crystal  symmetry  system  functional  remark  result
a-Ga₂O₃  -  Ga atom (with a share of the trapped electrons; neighbours O at 1.89, 1.90 and 1.91 Å; nearest metal Ga at 2.43 Å; 1.56 Å from the defect) at an O vacancy (charge 0; the missing O was bonded to 3 Ga; nearest metals Ga at 1.4 Å, Ga at 1.6 Å, Ga at 2.3 Å, Ga at 3.1 Å and Ga at 3.6 Å)  r²SCAN ΔSCF  not checked against measurements; a learned potential made the glass  core-level Ga 2p binding-energy shift (relative to its element's mean in the defect-free film) -0.36 eV
amorphous Ga-Zn oxide (Ga:Zn = 1:5)  -  Ga atom (with a share of the trapped electrons; neighbours O at 1.87, 1.91 and 1.96 Å; nearest metal Zn at 2.48 Å; 4.16 Å from the defect) at interstitial H (charge -1; as a hydroxyl; nearest metals Zn at 2.4 Å, Zn at 2.5 Å, Zn at 2.5 Å, Zn at 2.6 Å and Ga at 2.8 Å)  r²SCAN ΔSCF  not checked against measurements; a learned potential made the glass; metals trap two of the electrons, and in HSE06 such forms are almost never as stable as charge +1; includes a lasting rearrangement of the glass; without the cell's charged background, about 0.2 eV higher per unit of positive charge  core-level Ga 2p binding-energy shift (relative to its element's mean in the defect-free film) -0.30 eV
amorphous In-Ga-Zn-O (In:Ga:Zn = 1:2:1)  -  random atom, defect-free  HSE06 ΔSCF on r²SCAN geometries  not checked against measurements; a learned potential made the glass  core-level Ga 2p binding-energy shift (relative to its element's mean in the defect-free film, mean over 16 sites) 0.11 eV; core-level Ga 2p binding-energy shift (relative to its element's mean in the defect-free film, lowest of 16 sites) -0.34 eV; core-level Ga 2p binding-energy shift (relative to its element's mean in the defect-free film, highest of 16 sites) 0.54 eV; scatter (1σ) of the core-level Ga 2p binding-energy shift (over 16 sites) 0.22 eV; core-level Ga 2p binding-energy shift (relative to its element's mean in the defect-free film, mean over the 11 sites where it's bonded to 4 O) 0.13 eV; core-level Ga 2p binding-energy shift (relative to its element's mean in the defect-free film, mean over the 5 sites where it's bonded to 5 O) 0.05 eV
amorphous indium gallium oxide with an atomic In:Ga ratio of 1:5  -  Ga atom (neighbours O at 1.84, 1.85 and 1.88 Å; H at 1.66 Å; nearest metal Ga at 3.10 Å; 1.66 Å from the defect) at an O vacancy holding one H (charge +1; as H on metal; the missing O was bonded to 3 Ga; nearest metals Ga at 1.7 Å, Ga at 2.1 Å, Ga at 2.2 Å, Ga at 3.4 Å and Ga at 3.6 Å)  HSE06 ΔSCF on r²SCAN geometries  not checked against measurements; a learned potential made the glass; the structure isn't a minimum in HSE06; without the cell's charged background, about 0.2 eV higher per unit of positive charge  core-level Ga 2p binding-energy shift (relative to its element's mean in the defect-free film) 0.77 eV
amorphous In-Ga-Zn-O (In:Ga:Zn = 1:1:4)  -  Ga atom (with a share of the trapped electrons; neighbours O at 1.89, 1.92 and 1.92 Å; nearest metal Zn at 2.57 Å; 1.57 Å from the defect) at an O vacancy (charge 0; the missing O was bonded to 1 In, 1 Ga and 2 Zn; nearest metals Ga at 1.6 Å, Zn at 1.7 Å, In at 2.1 Å, Zn at 2.6 Å and Ga at 3.3 Å)  LAK ΔSCF on r²SCAN geometries  not checked against measurements; a learned potential made the glass  core-level Ga 2p binding-energy shift (relative to its element's mean in the defect-free film) -0.37 eV
amorphous gallium zinc oxide with an atomic Ga:Zn ratio of 5:1  -  Ga atom (neighbours O at 1.85, 1.86 and 1.88 Å; H at 1.55 Å; nearest metal Zn at 2.98 Å; 1.55 Å from the defect) at interstitial H (charge -1; as H on metal; nearest metals Ga at 1.5 Å, Zn at 2.0 Å, Ga at 3.0 Å, Ga at 3.3 Å and Ga at 3.3 Å)  LAK ΔSCF on r²SCAN geometries  not checked against measurements; a learned potential made the glass; usually not the lowest form at this charge; includes a lasting rearrangement of the glass; without the cell's charged background, about 0.2 eV higher per unit of positive charge  core-level Ga 2p binding-energy shift (relative to its element's mean in the defect-free film) -0.07 eV
SiO₂ on polar GaN surfaces  -  Ga atom (bonded to 3 N at 1.98 to 2.02 Å; 3.0 Å from the defect's centre; 0.6 Å into the GaN from the interface at the Ga face (0001) of GaN) at an O vacancy with added F (charge 0; spin moment 1 μB; 1.0 Å into the amorphous SiO2 from the interface at the Ga face (0001) of GaN) in a stack  PBEsol ΔSCF on HSE06 geometries  atoms' shifts narrowly missed their lab check; one small model of the interface; the mean of any spin-split line  core-level Ga 2p binding-energy shift (relative to the same atom without the defect) -0.86 eV
amorphous indium gallium oxide with an atomic In:Ga ratio of 1:2  -  Ga atom (neighbours O at 1.75, 1.79 and 1.82 Å; nearest metal Ga at 2.84 Å; 2.15 Å from the defect) at an O vacancy (charge +2; the missing O was bonded to 2 Ga; nearest metals Ga at 2.2 Å, Ga at 2.7 Å, Ga at 2.9 Å, In at 3.4 Å and In at 3.5 Å)  r²SCAN ΔSCF  not checked against measurements; a learned potential made the glass; without the cell's charged background, about 0.2 eV higher per unit of positive charge  core-level Ga 2p binding-energy shift (relative to its element's mean in the defect-free film) 1.04 eV
amorphous Al₂O₃ on an amorphous InGa₃Zn₂O₈ substrate  -  Ga atom (bonded to 4 O at 1.80 to 1.87 Å; 2.0 Å from the defect's centre; 5.2 Å into the amorphous InGa3Zn2O8 from the interface) at an O vacancy (charge +2; 6.5 Å into the amorphous InGa3Zn2O8 from the interface) in a stack  r²SCAN ΔSCF on HSE06 geometries  atoms' shifts narrowly missed their lab check; one small model of the interface; includes a wider rearrangement of the stack; atoms move off their sites  core-level Ga 2p binding-energy shift (relative to the mean line inside the amorphous InGa3Zn2O8 without the defect) 0.91 eV
amorphous In-Ga-Zn-O (In:Ga:Zn = 1:4:1)  -  Ga atom (neighbours O at 1.93, 1.98, 2.00, 2.08 and 2.18 Å; H at 1.63 Å; nearest metal In at 3.12 Å; 1.63 Å from the defect) at interstitial H (charge -1; as H on metal; nearest metals Ga at 1.6 Å, Ga at 1.6 Å, Ga at 2.5 Å, Ga at 3.1 Å and Ga at 3.3 Å)  HSE06 ΔSCF on r²SCAN geometries  not checked against measurements; a learned potential made the glass; usually not the lowest form at this charge; includes a lasting rearrangement of the glass; without the cell's charged background, about 0.2 eV higher per unit of positive charge  core-level Ga 2p binding-energy shift (relative to its element's mean in the defect-free film) -0.18 eV
zinc-blende GaAs  F-43m  Be on Ga's site next to Se on As's site, charge 0, atom: Ga with 3 As at 2.44 to 2.45 Å and 1 Se at 2.55 Å, 2.6 Å from the defect  HSE06 ΔSCF on r²SCAN geometries  such values missed their lab check, which had only other elements; one k-point can split like atoms by about 0.3 eV  core-level Ga 2p binding-energy shift (relative to the perfect crystal) 0.35 eV
pseudomorphic Al₀.₂₅Ga₀.₇₅N/GaN(0001)  -  Ga atom (bonded to 3 N at 1.94 Å; 2.0 Å from the defect's centre; 6.1 Å into the Al0.25Ga0.75N from the interface at the N face (000-1) of GaN) at an N vacancy (charge +1; 6.1 Å into the Al0.25Ga0.75N from the interface at the Ga face (0001) of GaN) in a stack  HSE06 ΔSCF  atoms' shifts narrowly missed their lab check; one small model of the interface; the alloy is an ordered stand-in  core-level Ga 2p binding-energy shift (relative to the same atom without the defect) 0.57 eV
amorphous indium gallium oxide with an atomic In:Ga ratio of 2:1  -  Ga atom (neighbours O at 1.80, 1.84, 1.85 and 1.97 Å; nearest metal In at 3.10 Å), defect-free, melt-quenched sample 5  r²SCAN ΔSCF  not checked against measurements; a learned potential made the glass  core-level Ga 2p binding-energy shift (relative to its element's mean in the defect-free film) 0.04 eV
amorphous In-Ga-Zn oxide (In:Ga:Zn = 2:3:1)  -  Ga atom (with a share of the trapped electrons; neighbours O at 1.90, 1.97, 1.97 and 2.00 Å; nearest metal Ga at 2.91 Å; 1.83 Å from the defect) at an O vacancy (charge 0; the missing O was bonded to 1 In and 2 Ga; nearest metals In at 1.6 Å, Ga at 1.8 Å, Ga at 2.1 Å, In at 2.9 Å and In at 3.6 Å)  HSE06 ΔSCF on r²SCAN geometries  not checked against measurements; a learned potential made the glass  core-level Ga 2p binding-energy shift (relative to its element's mean in the defect-free film) -0.39 eV
amorphous gallium zinc oxide with an atomic Ga:Zn ratio of 2:1  -  Ga atom (neighbours O at 1.83, 1.87 and 1.92 Å; H at 1.65 Å; nearest metal Ga at 3.09 Å; 1.62 Å from the defect) at an O vacancy holding one H (charge -1; as H on metal; the missing O was bonded to 2 Ga and 2 Zn; nearest metals Ga at 1.6 Å, Ga at 2.1 Å, Zn at 2.4 Å, Zn at 3.3 Å and Zn at 3.4 Å)  HSE06 ΔSCF on r²SCAN geometries  not checked against measurements; a learned potential made the glass; metals trap two of the electrons; includes a lasting rearrangement of the glass; without the cell's charged background, about 0.2 eV higher per unit of positive charge  core-level Ga 2p binding-energy shift (relative to its element's mean in the defect-free film) -0.04 eV
alpha-gallium(III) nitride  -  Cd–vacancy complex (Cd_{Ga}–V_{N}), charge +2, atom: Ga with 3 N at 1.87 to 1.88 Å, 2.3 Å from the defect  PBEsol ΔSCF on r²SCAN geometries  such values missed their lab check, which had only other elements  core-level Ga 2p binding-energy shift (relative to the perfect crystal) 1.54 eV
CuAu-type In₀.₅Ga₀.₅As  -  Re at the Ga position (Re_{Ga}), In and Ga in alternate (001) planes (the real alloy is mostly random), charge 0, atom: Ga with 4 As at 2.48 to 2.51 Å, 4.1 Å from the defect  r²SCAN ΔSCF  such values missed their lab check, which had only other elements; one k-point can split like atoms by about 0.3 eV  core-level Ga 2p binding-energy shift (relative to the perfect crystal) -0.14 eV; initial-state part of the Ga 2p shift (relative to the perfect crystal) -0.06 eV; final-state (screening) part of the Ga 2p shift (relative to the perfect crystal) -0.08 eV
amorphous Al2O3 on amorphous InGaZnO4  -  Ga atom (bonded to 4 O at 1.78 to 1.96 Å; bonded to the added O; 5.4 Å into the amorphous InGaZnO4 from the interface) at interstitial O (charge +1; spin moment 1 μB; 5.5 Å into the amorphous InGaZnO4 from the interface) in a stack  HSE06 ΔSCF  atoms' shifts narrowly missed their lab check; one small model of the interface; the mean of any spin-split line; includes a wider rearrangement of the stack  core-level Ga 2p binding-energy shift (relative to the same atom without the defect) 0.60 eV
amorphous In-Ga-Zn-O (In:Ga:Zn = 3:1:1)  -  Ga atom (neighbours O at 1.88, 1.99, 2.03 and 2.06 Å; H at 1.58 Å; nearest metal Zn at 2.92 Å; 1.58 Å from the defect) at an O vacancy holding one H (charge +1; as H on metal; the missing O was bonded to 1 In and 2 Ga; nearest metals Ga at 1.9 Å, Ga at 2.2 Å, In at 2.8 Å, In at 3.4 Å and In at 3.5 Å)  r²SCAN ΔSCF  not checked against measurements; a learned potential made the glass; without the cell's charged background, about 0.2 eV higher per unit of positive charge  core-level Ga 2p binding-energy shift (relative to its element's mean in the defect-free film) -0.34 eV
amorphous In-Ga-Zn-O (In:Ga:Zn = 3:1:2)  -  Ga atom (with a share of the trapped electrons; neighbours O at 1.90, 1.91 and 1.92 Å; nearest metal In at 2.63 Å; 1.53 Å from the defect) at an O vacancy with one H 2.8 Å away (charge -1; as H on metal; the missing O was bonded to 1 In, 1 Ga and 2 Zn; the metals nearest to the vacant site are Ga at 1.5 Å, In at 1.8 Å, Zn at 2.7 Å, Zn at 2.9 Å and Zn at 3.0 Å)  r²SCAN ΔSCF  not checked against measurements; a learned potential made the glass; it may ionize in a larger cell; metals trap two of the electrons, and in HSE06 such forms are almost never as stable as charge +1; without the cell's charged background, about 0.2 eV higher per unit of positive charge  core-level Ga 2p binding-energy shift (relative to its element's mean in the defect-free film) -0.66 eV
amorphous InGaZnO₄ with a low mass density of 5.24 g cm⁻³  -  nearest metal to an H on metal at an O vacancy holding one H (charge -1; with two electrons trapped on metals)  r²SCAN ΔSCF  not checked against measurements; a learned potential made the glass; without the cell's charged background, about 0.2 eV higher per unit of positive charge; some sites may ionize in a larger cell; some sites include a lasting rearrangement of the glass; most sites are probably less stable than at charge +1  core-level Ga 2p binding-energy shift (relative to its element's mean in the defect-free film, mean over 16 sites where that is Ga) -0.04 eV; core-level Ga 2p binding-energy shift (relative to its element's mean in the defect-free film, lowest of 16 sites where that is Ga) -0.45 eV; core-level Ga 2p binding-energy shift (relative to its element's mean in the defect-free film, highest of 16 sites where that is Ga) 0.53 eV; core-level Ga 2p binding-energy shift (relative to its element's mean in the defect-free film, mean over the 13 sites where it's bonded to 3 O and 1 H) 0.00 eV
baddeleyite (zirconium oxide)  -  Ga–F complex (Ga_{Zr}–Fᵢ), charge 0, on the O site with 3 Zr at 2.05 to 2.16 Å, atom: Ga with 5 O at 1.91 to 2.34 Å, part of the defect  HSE06 ΔSCF on r²SCAN geometries  such values missed their lab check, which had only other elements  core-level Ga 2p binding-energy shift (relative to Ga on Zr's site at charge -1) 0.36 eV
amorphous In-Ga-Zn-O (In:Ga:Zn = 1:3:6)  -  Ga atom (neighbours O at 1.83, 1.88 and 1.94 Å; H at 1.57 Å; nearest metal Zn at 3.04 Å; 1.57 Å from the defect) at an O vacancy with one H 4.2 Å away (charge -1; as H on metal; the missing O was bonded to 1 Ga and 3 Zn; the metals nearest to the vacant site are Zn at 1.4 Å, Zn at 1.4 Å, Zn at 1.6 Å, Zn at 3.4 Å and Zn at 3.4 Å)  HSE06 ΔSCF on r²SCAN geometries  not checked against measurements; a learned potential made the glass; metals trap two of the electrons, and in HSE06 such forms are almost never as stable as charge +1; without the cell's charged background, about 0.2 eV higher per unit of positive charge  core-level Ga 2p binding-energy shift (relative to its element's mean in the defect-free film) -0.25 eV
amorphous Ga-Zn oxide (Ga:Zn = 1:1)  -  Ga atom (with a share of the trapped electrons; neighbours O at 1.87, 1.93 and 2.02 Å; nearest metal Zn at 2.50 Å; 1.72 Å from the defect) at an O vacancy holding one H (charge -1; as H on metal; the missing O was bonded to 2 Ga and 1 Zn; nearest metals Zn at 1.7 Å, Ga at 1.7 Å, Ga at 2.1 Å, Zn at 3.4 Å and Ga at 3.5 Å)  r²SCAN ΔSCF  not checked against measurements; a learned potential made the glass; metals trap two of the electrons; without the cell's charged background, about 0.2 eV higher per unit of positive charge  core-level Ga 2p binding-energy shift (relative to its element's mean in the defect-free film) -0.87 eV